Computed values

| Formula | System | Theory | Remark | Result |
|---|---|---|---|---|
| ZnCl2 + Si2H6 → Zn(SiH3)Cl + SiH3Cl (silylation, gas phase) | - | PW6B95-D3(BJ)//ωB97X-D3(BJ) | not checked against measurements | singlet TS enthalpy relative to isolated reactants (T = 298 K) 104.7 kJ/mol |
| 4H-SiC | pair made of a Si vacancy and an O-for-C substitution, on the hexagonal site of C and the quasi-cubic site of Si, net spin 1 μB at charge +1 and 2 μB at charge 0 | HSE06 | may be a broken-symmetry spin state; such values missed their lab check | luminescence band width at 0 K for capture of an electron by the defect with charge +1 0.33 eV; luminescence band width at 0 K for capture of a hole by the defect with charge 0 0.34 eV |
| dissociative electron ionisation of an isolated SiF3(O2CH) molecule giving neutral SiF2(O2CH), F⁺ and 2 outgoing electrons | - | r²SCAN-D4//ωB97X-D3(BJ) | not checked against measurements | reaction threshold energy from thermochemistry at 0 K 24.19 eV |
| amorphous In-Zn oxide (In:Zn = 2:1) | In atom (bonded to 5 O; 3.60 Å from the defect) at an O vacancy holding two H (charge 0; as two H on metals; the missing O was bonded to 4 In; nearest metals In at 2.1 Å, In at 2.2 Å, In at 2.7 Å, In at 3.0 Å and In at 3.5 Å) | HSE06 on r²SCAN geometries | such values missed their lab check, which had only other elements; a learned potential made the glass; the structure isn't a minimum in HSE06 | ¹¹⁵In quadrupolar coupling constant C_Q 380 MHz |
| α-quartz SiO2(0001) with 9.7 geminal silanols per nm² | recoil ejection of O from the surface, kick along the outward normal to the O atom, which has 2 O-Si bonds to the surface and lies 1.51 Å below the highest atom, 1.44 nm² cell at 0 K | r²SCAN+rVV10 on r²SCAN geometries | not checked against measurements | E_removal (neutral O to infinite separation, unrelaxed) 9.65 eV |
| HBr adsorbed on hydroxylated wurtzite ZnO(0001) with 5.6 bridging OH per nm² | coverage 0.92 per nm², intact | r²SCAN+rVV10 | not checked against measurements; the slab has an unscreened polarization field; at best metastable, as a reacted form is lower in r2SCAN+rVV10; a bond of the surface opens | adsorbate binding energy Eb (more negative = stronger binding) -0.22 eV |
| a-InGaZnO4 at a low density of 5.53 g/cm³ | In atom (neighbours O at 2.10, 2.10, 2.13, 2.18 and 2.21 Å; nearest metal Ga at 2.91 Å; 4.75 Å from the defect) at an O vacancy (charge +1; the missing O was bonded to 2 In and 1 Ga; nearest metals In at 2.0 Å, Ga at 2.0 Å, In at 2.7 Å, Ga at 2.9 Å and Zn at 3.3 Å) | HSE06 on r²SCAN geometries | not checked against measurements; a learned potential made the glass; this method's Ga and In couplings were 30 to 70% too small in two measured radicals; the isotropic part lacks core polarization; this form is never the stable one in HSE06 | a_iso(¹¹⁵In) 74.8 MHz; smallest-magnitude principal value of the ¹¹⁵In hyperfine tensor 71.7 MHz; ¹¹⁵In HFCC (intermediate-magnitude principal component) 71.7 MHz; A_max(¹¹⁵In) (hyperfine principal value of largest magnitude) 80.9 MHz |
| bare Ru(0001) slab | reaction Hf(MeCp)2Me(OMe) → C14H19HfO* + H* (by C-H scission; Hf(MeCp)2Me(OMe) = methoxo(methyl)bis(methylcyclopentadienyl)hafnium) at a full inhibitor layer of butanethiol (bound by BuSH → C4H9S* + ½ H2; 5.7 per nm²), 1.57 nm² cell | rev-vdW-DF2//r²SCAN+rVV10 | not checked against measurements; a surface atom is drawn up, over an unknown barrier; from a constrained structure, not a true saddle; the inhibitors move aside, over an unknown barrier | apparent barrier (transition state vs. separated reactants) 6.42 eV; activation barrier relative to the adsorbed state 6.95 eV; change in transition-state energy due to the inhibitor (inhibited − uninhibited, most favorable site on each) 8.15 eV |
| bare, unpassivated (0001) surface of the α polymorph of Al2O3 | surface Al atom (bonded to 3 O, and to Cl of the adsorbate; 0.2 Å above the adsorbate-free surface's top heavy atom) beside intact adsorbed Cl2, coverage 0.73 per nm² | r²SCAN on r²SCAN+rVV10 geometries | at best metastable, as a reacted form is lower | ground-state QTAIM charge of Al 2.46 e; Q_Bader of Al (final state, incl. core-hole charge) 2.88 e |
| (-111) facet of monoclinic HfO2 hydroxylated to 2.3 terminal and 2.3 bridging OH sites per nm² | band of the bend of OH bonded to two Hf (the lower in wavenumber of 2 such; 2 modes per cell) at the reacting site before the step O-H* + HfBr4 → O-HfBr3* + HBr, 1.3 nm² cell | rev-vdW-DF2 | such values missed their lab check in r2SCAN+rVV10 | harmonic vibrational frequency (intensity-weighted average) 939 cm^-1 |
| aniline adsorbed on fluorinated bixbyite Y2O3(111), with 3.1 bridging F per nm² | coverage 0.52 per nm², intact | r²SCAN+rVV10 | - | net QTAIM charge of the adsorbate 0.04 e; ΔE_vac on adsorption -0.25 eV |
| gas-phase reaction Ge(NEt2)2 → GeH(NEt2) + EtN=CHMe | - | transition-state theory on CCSD(T)//PBE0-D3(BJ) | not checked against measurements | log10 of the high-pressure-limit rate constant in s⁻¹ at 200 °C -1.9; log10 of the high-pressure-limit rate constant in s⁻¹ at 300 °C 0.8; log10 of the high-pressure-limit rate constant in s⁻¹ at 400 °C 2.7 |